At the GGA-PBEsol level, SiGe2N4 [Imma] shows a highest zone-centre vibration of the computed cell of 873.0 cm⁻¹ and an energy of mixing from Si3N4 and Ge3N4 in the Fd-3m structure of -9.646 meV/atom.

According to GGA-PBEsol, B2NP [R3m] has a volume of 9 Å³/atom.

At the GGA-PBEsol level, Sc3In4GaBAl3N12 [P3] shows a lattice constant a of 5.727 Å and a lattice constant c of 10.57 Å.

According to HSE06 hybrid DFT, a sheet of Mg3Br4Cl2 has an electron affinity of 1.9 eV.